Calculations on an O atom (bonded to 1 Ga and 2 Zn; 3.39 Å from the defect) at interstitial H (charge -1; as a hydroxyl; nearest metals Zn at 2.4 Å, Ga at 2.4 Å, Ga at 2.6 Å, Ga at 2.8 Å and Zn at 3.1 Å) in amorphous multicomponent oxide with In, Ga and Zn cations in a mole ratio of 1:3:6 with LAK on r²SCAN geometries (remark: such values missed their lab check; a learned potential made the glass; metals trap two of the electrons, and in HSE06 such forms are almost never as stable as charge +1) yield a ¹⁷O C_Q of 3.58 MHz.